Simulation summary

With LDA, we obtain for tetragonal Mn$_{4}$Al$_{4}$Si$_{3}$Ge (space group No. 107) (remark: doubtful: it includes the strain energy of another functional's geometry) a mixing energy relative to MnAlGe and MnAlSi in the P4/nmm structure of 4.738 meV per atom.